Computed values

formula; system; theory; C-Ge distance at the transition state (a bond that the reaction forms) [Å]; Ga-C distance at the transition state (a bond that the reaction breaks) [Å]; lower bound on the transition state's imaginary frequency [cm-1]
otherwise uncovered germanium (001) surface with 2×1 periodicity; "reaction GaCH3* → Ga* + CH3* (decomposition of an adsorbed fragment; the group's CH3 moves to a surface Ge atom that is three or more bonds from its site) bridging neighbouring atoms of two dimers in one row (Ge and Ge), periodic surface cell, 2.56 nm²"; r2SCAN+rVV10; 2.48; 2.31; 373